r2SCAN+rVV10 run on Ir(111), with a quarter layer of O in fcc hollows (2×2), F atom (bonded to Ir of the surface; one of 2 alike) of reacted SF4 (split into F2OS (with O from the slab, on Ir) and 2 × F (on Ir)), coverage 0.98 per nm² (remark: other products may be lower) finished: bond length F-Ir (to the surface) = 1.95 Å, height above the adsorbate-free surface's top heavy atom = 0.7 Å